Q: What does HSEsol give for the (10-11) surface of In2Te3 [R-3c] (6.1 Å film) (remark: doubtful: this k-mesh is coarse for a metal)?
A: The ionization potential is 5.8 eV.